First-principles data

With DFT (LDA), we obtain for a sheet of ZrSn3S8 (+1.2% biaxial strain in its plane) a mean electron effective mass of 0.38 m_e.

With DFT-PBE, we obtain for orthorhombic Cs4HFBr2 [Cmmm, No. 65] (-1.2% equibiaxial strain in (010)) (remark: doubtful) a hole mass (harmonic mean over directions) of 6.150 m_e.

With DFT-PBEsol, we obtain for a sheet of PtO2 (-1.6% biaxial strain in its plane) an ionization energy of 6.97 eV.

With DFT-PBE, we obtain for monoclinic ordered ZnZr0.5Ti0.5O3 [C2/m, No. 12] a formation energy of -2.43 eV/atom.